Task: estimate the r²SCAN result for an O atom (bonded to 1 Ga and 3 Zn; 2.74 Å from the defect) at an O vacancy holding one H (charge +1; as H on metal; the missing O was bonded to 2 In and 2 Zn; nearest metals Zn at 1.9 Å, In at 2.0 Å, In at 2.4 Å, Zn at 2.5 Å and Zn at 3.8 Å) in amorphous InGaZnO4 (remark: not checked against measurements; a learned potential made the glass; without the cell's charged background, about 0.2 eV higher per unit of positive charge; with the core hole its sign may differ).
Answer: initial-state O 1s binding-energy shift (relative to its element's mean in the defect-free film) 0.06 eV and initial-state O 1s binding-energy shift (relative to the same atom without the defect) 0.23 eV